At the r²SCAN+rVV10 level, the reaction Ge-Se + H2 → Ge-H + H-Se of one molecule with one Ge-Se bond in GeSe2 with an amorphous structure (at one 2.53 Å bond picked for a low transition state, with the attacked Ge bonded to 3 Se, and the leaving Se to 2 Ge at an angle of 89° to the bond, in the product) (remark: a learned potential made the glass) shows a Bader charge of the attacked Ge of 0.96 e, a Bader charge of the leaving Se of -0.16 e, a Bader charge of the molecule's attacking H of -0.26 e and a Bader charge of the transferred H of -0.04 e. At the r²SCAN+rVV10 level, the reaction Ge-Ge + H2S → Ge-SH + H-Ge of one molecule with one Ge-Ge bond in GeSe with an amorphous structure (at one 2.6 Å bond picked for a low transition state, with the attacked Ge bonded to 2 Se and 1 Ge, and the leaving Ge to 2 Se and 2 Ge at angles of 103°, 110° and 127° to the bond, in the product) (remark: a learned potential made the glass; other bonds change too) shows a Bader charge of the attacked Ge of 0.76 e, a Bader charge of the leaving Ge of 0.86 e, a Bader charge of the molecule's S of -0.40 e and a Bader charge of the transferred H of -0.28 e.